Simulation summary

compound  case  method  remark  result
H-elimination step cyclo[C(CHCH3)CHCHCHCH]* → cyclo[C(CHCH2)CHCHCHCH]* + H* on an Mo(110) slab  -  harmonic transition-state theory on r²SCAN+rVV10//rev-vdW-DF2  the same calculation in rev-vdW-DF2 missed its lab check on barriers  decadic logarithm of the forward rate coefficient in s⁻¹ at 200 °C 10.9; decadic logarithm of the forward rate coefficient in s⁻¹ at 300 °C 11.2; decadic logarithm of the forward rate coefficient in s⁻¹ at 400 °C 11.5; common logarithm of the rate constant of the back reaction in s⁻¹ per site, at 300 °C and unit coverages 3.2; log10 of the reactive sticking probability at 300 °C 0.0
an extra Zn atom in amorphous MgAl2O4  mean over cells' lowest sites  r²SCAN+rVV10 on r²SCAN geometries  not checked against measurements; a learned potential made the glass  (+2/0) charge transition level above the VBM 2.86 eV